First-principles data

At the WC level, the (010) surface of WMo3 (Cmmm) (4.4 Å film) (remark: doubtful: it includes the strain energy of another functional's geometry) shows an E_surf of 3.20 J/m^2.
At the GGA-PBEsol level, TiWO4 (P2_1/c) shows a minimum distance between any two atoms of 1.965 Å.
At the PET-MAD-S 1.6+D3(BJ) (machine-learned potential) level, an isolated sheet of ordered Sb2S1.5Se1.5 (P2/m) (layer number N = 1) shows a cleaving energy of 0.32 J/m^2.
According to GGA-PBE, the (010) surface plane of AlGaIn2As4 (Cm) (6.2-Å-thick slab) (remark: doubtful: it includes the strain energy of another functional's geometry) has an E_surf of 0.58 J/m^2.
According to rev-vdW-DF2, the (11-20) surface of hcp Rh (P63/mmc) (8.2 Å film) (remark: doubtful: it includes the strain energy of another functional's geometry) has an E_surf of 2.77 J/m^2.
According to HSE06@PBE, a sheet of Sn2PtS3Se3 (Cm) (1 layer) (remark: doubtful) has an ionization potential of 6.24 eV.
At the GGA-PBEsol level, the (11-20) surface plane of silver subfluoride (Ag2F) (P-3m1) (7.4-Å-thick slab) shows a DOS near E_F (about ±0.2 eV) of 0.131 states/eV per atom.
At the GGA-PBE level, the (100) surface plane of yttrium nickel borocarbide (YNi2B2C) (I4/mmm) (7.0-Å-thick slab) (remark: doubtful: it includes the strain energy of another functional's geometry) shows an E_surf of 2.35 J/m^2.
According to GGA-PBE, Cd2Be2Se3Te (Pmm2) (remark: doubtful) has an average electronic part of the relative permittivity of 7.475 and a long-wavelength refractive index n_∞ averaged over polarisation directions of 2.734.
At the GGA-PBEsol level, the (010) surface plane of Sn2CuAu (Imm2) (5.2-Å-thick slab) shows a work function φ of 4.43 eV.
According to rVV10, GeSb2Se2Te2 (R3m) has an E_f of -0.18 eV per atom.
At the GGA-PBE level, the (11-20) surface of TaVC (P3m1) (4.5 Å film) shows an E_surf of 3.27 J/m^2.
At the rigid-ion Morse (force field) level, the (010) surface plane of ordered Sn0.5Si0.5O2 (Cmmm) (9.7-Å-thick slab) shows an E_surf of 2.02 J/m^2.
According to r2SCAN+rVV10, the (010) surface plane of W2VCN2 (Amm2) (4.3-Å-thick slab) has a DOS near E_F (about ±0.2 eV) of 0.696 states/eV per atom.
At the MS2 level, an Al_Cd center in ordered Mg0.5Cd0.5S (R-3m) (1 out of 7) (remark: doubtful: it includes the strain energy of another functional's geometry) shows a substitutional energy of -0.06 eV.
At the GGA-PBEsol level, a sheet of InTe shows an ionization potential of 5.09 eV.
According to HSE06@PBE, a Va_W[0] center in WSnLi2O6 (R3) (supercell of 40 atoms) has a calculated HOMO-LUMO gap of 1.636 eV, a total magnetic moment per cell of 6 μ_B and a largest on-site spin moment of 0.499 μ_B.
At the PBE+D3(BJ) level, an isolated sheet of ZrHfN2Cl2 (R3m) (layer number N = 1) shows an electron affinity χ of 4.57 eV.
According to GGA-PBEsol, a Sb_S center (next to 3 Hg and 1 Zn) in Zn2HgMgS4 (P3m1) (1 out of 16) (remark: doubtful: the moment doesn't fit the electron count, so bands are partly filled on this k-mesh) has a calculated HOMO-LUMO gap of 0.000 eV.
According to GGA-PBEsol, the (10-10) surface plane of NiPdSi (P-62m) (16.0-Å-thick slab) has a work function φ of 4.65 eV.
According to AM05, HfTiN (Pmn21) has a DOS near E_F (about ±0.2 eV) of 0.448 states/eV per atom.
At the GGA-PBE level, the (100) surface plane of monoclinic AlGaO3 (C2/m) (17.5-Å-thick slab) (remark: doubtful: it includes the strain energy of another functional's geometry) shows an E_surf of 0.61 J/m^2.
According to r2SCAN+rVV10, ordered WS1.5Te0.5 (Pmn2_1) (remark: doubtful) has a m_e* of 0.52 mₑ.
At the PBE+D2 level, a Si_Ge[0] center (site 7 of 7) in ordered Si0.125Ge0.875 (P3m1) (32-atom supercell, Ge-rich conditions) (remark: doubtful: it includes the strain energy of another functional's geometry) shows an energy of formation of -0.12 eV.